a pair of neutral V and As atoms in vacuum (lowest state identified, spin-unrestricted SCF) was studied in scalar-relativistic MP2 (remark: unlike r2SCAN's), where its number of spin-up minus spin-down electrons with the atoms 1 Å apart equals 0.00, its number of spin-up minus spin-down electrons with the atoms 1.5 Å apart equals 2 and its number of spin-up minus spin-down electrons with the atoms 1.8 Å apart equals 0.00.

Within ωB97M-V//ωB97X-D3(BJ), the gas-phase dissociation BMe(OtBu)⁻ → B(OtBu) + CH3⁻ (remark: not checked against measurements) is found to have a ΔE of dissociation at 0 K of 2.32 eV.

RuF2* + H* -> RuF* + HF* on Ru (0001) was studied in RPBE//rev-vdW-DF2 (remark: a lower path, on which other bonds change too, may exist), where its ETS − EIS, with the reactants adsorbed separately as the initial state equals 1.08 eV.

Within ωB97M-V/SMD//B3LYP-D4, Ge–S oxidation by Br2(aq) in GeS2 modeled as the GeH2(OH)-SGeH3 cluster (reactants plus 3 explicit H2O, etchant conc. 1 M, multistep oxidative route) (remark: this method missed its lab check; the vibrations don't confirm a saddle; B3LYP-D4 and ωB97M-V disagree, so the saddle may be misplaced) is found to have a gas-phase electronic contribution to ΔG‡ at 25 °C of -49.2 kJ/mol, a continuum solvation term of the activation Gibbs energy ΔG‡ at 25 °C of 15.7 kJ/mol, a ZPE part of the Gibbs barrier (25 °C) of 6.4 kJ/mol, a ΔH_therm contribution to ΔG‡(25 °C) of -0.1 kJ/mol and a ΔG‡ − ΔH‡ at 25 °C (entropic term, −TΔS‡) of 58.4 kJ/mol.

Within transition-state theory on RPBE with r²SCAN+rVV10's prefactor, a single Ru adatom on Mo(110) (remark: the same calculation in r2SCAN+rVV10 missed its lab check on barriers) is found to have an adatom hop rate per path along the easy diffusion direction at 25 °C of 5.4 s⁻¹, an adatom hop rate per path along the easy diffusion direction at 100 °C of 1100 s⁻¹, an adatom hop rate per path along the easy diffusion direction at 250 °C of 500000 s⁻¹ and an adatom hop rate per path along the easy diffusion direction at 400 °C of 1.5e+07 s⁻¹.

the gas-phase reaction SnHCl3 → SnCl3 + H was studied in ωB97M(2)//PBE0-D3(BJ), where its reaction enthalpy for bond cleavage at 298 K equals 296.1 kJ/mol.

Within r²SCAN+rVV10, the reaction N-H* + HfCp2Cl2 → N-Hf(C5H5)2Cl* + HCl (HfCp2Cl2 = dichlorobis(cyclopentadienyl)hafnium) at a full inhibitor layer of acetic acid (bound by AcOH + NH2* → C2H3O2* + NH3; 4.3 per nm²) on a-Si3N4 with 4.3 NH2/nm² and 4.3 NH/nm² (surface cell area 1.16 nm²) (remark: not checked against measurements; a higher saddle may lie on the way; a spectator ligand has slipped on or left its metal; its edge-sharing tetrahedra may be unusually reactive; one patch of a glass that a learned potential made; the slab has a lower form) is found to have a ΔE‡ relative to the separated reactants of 2.75 eV, an energy barrier with respect to the adsorbed state of 3.67 eV and a shift of the transition-state energy by the inhibitor, inhibited less uninhibited surface, each at its best site of 2.76 eV.

the gas-phase reaction Al(iBu)3 → AlH(iBu)2 + Me2C=CH2 was studied in transition-state theory on ωB97M-V//PBE0-D3(BJ) (remark: not checked against measurements; the saddle lies below the separated products), where its log10 k∞ (s⁻¹) at 200 °C equals 1.4, its log10 k∞ (s⁻¹) at 300 °C equals 3.5 and its log10 k∞ (s⁻¹) at 400 °C equals 5.1.

Within RPBE//rev-vdW-DF2, SiCl2 surface species on a Mo3Si(110) slab with silicon termination (remark: the same calculation in rev-vdW-DF2 missed its lab check) is found to have an adsorption energy E_ads (negative = bound) of -1.65 eV and an energy of formation from HCl(g), SiH4(g) and H2(g) of -1.73 eV.

Within rev-vdW-DF2 with spin-orbit coupling, AbA-BcB-AbA-CaC-AcA-stacked 5-layer WSe2 (anion positions in capital letters, lowest atomic plane first) (remark: not checked against measurements) is found to have a difference in mean electrostatic potential at the atomic sites (layer 2 minus layer 1, counted from the bottom) of -40.2 mV, a difference in mean electrostatic potential at the atomic sites (layer 3 minus layer 2, counted from the bottom) of 50.8 mV, a difference in mean electrostatic potential at the atomic sites (layer 4 minus layer 3, counted from the bottom) of 51.6 mV and a difference in mean electrostatic potential at the atomic sites (layer 5 minus layer 4, counted from the bottom) of -8.9 mV.

The reaction Si-O + HF → Si-F + H-O of one molecule with one Si-O bond in Si4O5N2 in non-crystalline form (at a typical Si–O–Si linkage of 167°, breaking bond 1.61 Å, target Si bonded to 2 O and 2 N, leaving O to 2 Si) was studied in PBE0-D3(BJ) on r²SCAN+rVV10 geometries (remark: a learned potential made the glass), where its calculated band gap Eg at Γ of the pristine host (no molecule present) equals 6.07 eV, its calculated Γ-point electronic gap of the cell in the initial state (molecule in place, not yet reacted) equals 6.10 eV and its calculated cell bandgap at the Γ point after the reaction equals 6.11 eV.

Within r²SCAN, the Ge_Al–V_O pair in corundum (alumina) (defect charge of +1) is found to have an average Bader charge of 2 O atoms 2.3 Å from the defect center (lower-valued of 2 types at that distance) of -1.60 e, a mean Bader charge on the 2 O atoms in the higher-valued of 2 groups at 2.3 Å from the defect centre of -1.54 e, a Bader atomic charge at a single Al site (distance to defect centre: 2.3 Å) of 2.50 e, a Bader atomic charge at a single Al site (distance to defect centre: 2.4 Å) of 2.48 e, a Bader atomic charge at a single Al site (distance to defect centre: 2.6 Å) of 2.50 e and a Bader atomic charge at a single O site (distance to defect centre: 2.6 Å) of -1.69 e.

an isolated W adatom on Cl-terminated Si(100)-(2×1) (one Cl per dimer atom) was studied in rev-vdW-DF2 (remark: the same calculation in r2SCAN+rVV10 missed its lab check on barriers; the adatom is metastable, as it's lower once it enters or rearranges the surface; it may sink or react before it hops; it lies within the top layers, so is no ordinary adatom), where its Ea for hopping along the fast-diffusion direction equals 1.195 eV.

the Σ43 (335)[1-10] symmetric tilt grain boundary in fcc Au was studied in r²SCAN (remark: not checked against measurements; a lower structure may exist; the work of separation may be too high; may not be converged), where its W_sep equals 1.62 J m-2.

the reaction Al(Me-amd)* → Al* + Me-amd* on Ni(111) (Me-amd: N,N'-dimethylacetamidinate) was studied in rev-vdW-DF2 (remark: this method missed its lab check; DFT didn't follow the whole path), where its ETS − EIS, with the adsorbed reactant as initial state equals 1.00 eV.

oxygen interstitial (O_i) in a-In-Ga-Zn-O with In:Ga:Zn = 1:3:2 (at a site where it rests at charge 0 as a peroxide ion, with O bonded to Ga at 1.88 Å, Zn at 2.08 Å, and O bonded to Ga at 1.84 Å, Fermi level at the conduction band minimum, against ½O2) was studied in HISS (remark: a learned potential made the glass; not checked against measurements, and a related check on crystals missed; a single hole may be bound too weakly; one site in one model), where its ΔEf (charge -1) equals -0.23 eV.